Simulation summary

## bare (0001) face of ruthenium, reaction Ru(EtCp)2 → C14H17Ru* + H* (by C-H scission; Ru(EtCp)2 = bis(ethylcyclopentadienyl)ruthenium) at a full inhibitor layer of 1,3-diisopropylimidazol-2-ylidene (bound by IiPr → C9H15N2* + ½ H2; 1.9 per nm²), less one molecule per cell,, 1.57 nm² supercell
r2SCAN+rVV10 results
d(C–H) of the reacting pair at the TS: 1.38 Å
d(H–Ru) of the reacting pair at the TS: 1.74 Å
d(C–Ru) of the reacting pair at the TS: 2.20 Å

## bare (111) face of rhodium, reaction Ru(tmm)(CO)3 → C7H5O3Ru* + H* (by C-H scission; Ru(tmm)(CO)3 = tricarbonyl(trimethylenemethane)ruthenium) at a full inhibitor layer of (dimethylamino)trimethylsilane (bound by SiMe3(NMe2) → SiC5H14N* + ½ H2; 2.0 per nm²), less one molecule per cell,, 0.99 nm² supercell
r2SCAN+rVV10 results
remark: r2SCAN+rVV10's magnetism here may be an artefact
d(C–H) of the reacting pair at the TS: 1.54 Å
d(H–Rh) of the reacting pair at the TS: 1.60 Å
d(C–Rh) of the reacting pair at the TS: 2.02 Å